Simulation summary

We ran HSE12 on a 2D sheet of ScSiSe3 (R-3, rhombohedral) (4-layer-thick film) and found that its CBM depth below vacuum is 4.53 eV.

We ran r2SCAN+D3(BJ) on a sheet of MoSSe (Pmmn) (4 layers) and found that its CBM depth below vacuum is 4.29 eV.